Calculated properties

With HSE06-D3(BJ)//r2SCAN+rVV10, we obtain for the reaction Al* + 3 F* + 2 PMe3(g) → AlF3(PMe3)2(g) at the added Al atom (originally bonded to 5 F) on α-AlF3(01-12) with one extra AlF3 formula unit (1.92 nm² cell) (remark: not checked against measurements) an overall reaction energy per atom removed of 0.89 eV.

With HSE06-D3(BJ)//r2SCAN+rVV10, we obtain for the etch reaction 1/2 Al2O3(s) + 3 Hacnac(g) → Al(acnac)3(g) + 1.5 H2O(g) (acnac = 4-iminopent-2-en-2-olate) of periodic bulk crystal of Al2O3 (space group R-3c) (remark: only r2SCAN+rVV10 has a lab check's verdict) an overall reaction energy per atom removed of 0.66 eV.